First-principles data

low-density a-InGaZnO₄ (ρ = 5.53 g/cm³), O atom (bonded to 1 In and 2 Ga; to 2 In and 2 Ga without the defect; 3.94 Å from the defect) at an O vacancy holding one H (charge -1; as H on metal; the missing O was bonded to 2 In, 1 Ga and 1 Zn; nearest metals Zn at 1.9 Å, Ga at 2.0 Å, In at 2.6 Å, In at 2.8 Å and Ga at 3.2 Å)
functional: LAK on r2SCAN geometries
remark: such values missed their lab check; a learned potential made the glass; metals trap two of the electrons, and in HSE06 such forms are almost never as stable as charge +1
¹⁷O QCC (C_Q): -2.76 MHz